{"formula": "monoclinic RbTlIn2I2Cl2", "sg": "P2/m", "xc": "PBEsol", "V/N [Å³ per atom]": 38}
{"formula": "Ti3Cu3O", "sg": "Fd-3m", "xc": "SevenNet-0 (machine-learned potential)", "formation enthalpy [eV per atom]": -0.9}
{"formula": "orthorhombic BaMg", "sg": "Pmma", "xc": "PBEsol", "lattice parameter a [Å]": 6.058, "b lattice parameter [Å]": 4.284, "c lattice constant [Å]": 6.058, "crystallographic density D_x [g/cm3]": 3.414, "average nearest-neighbor distance [Å]": 3.709, "mean interatomic distance between magnesium and its 8 nearest neighbouring atoms [Å]": 3.710}
{"formula": "orthorhombic Fe5Pt3", "sg": "Cmmm", "case": "Fe_Pt[0] center (next to 8 Fe and 4 Pt), Pt-rich limit, 32-atom supercell", "xc": "PET-OMat-S (machine-learned potential)", "E_f [eV]": 0.8}
{"formula": "tetragonal LaYBi", "sg": "P4/nmm", "case": "V_La[0] center, 24-site supercell, all Δμ = 0 relative to the elemental phases", "xc": "HSE06", "remark": "doubtful: it includes the strain energy of another functional's geometry", "E_f [eV]": 2.8}
{"formula": "WCo2Pt", "sg": "I-4m2", "xc": "r2SCAN+rVV10", "total magnetic moment per atom [μB per atom]": 0.6}
{"formula": "monoclinic Mg2HfO4(100) slab", "sg": "C2/m", "case": "10.6 Å thick film", "xc": "r2SCAN", "surface energy γ [J m⁻²]": 0.8}
{"formula": "monoclinic TiSnSe4", "sg": "C2/m", "case": "2D sheet, 2-layer-thick film", "xc": "HSE12", "computed bandgap energy [eV]": 0.0}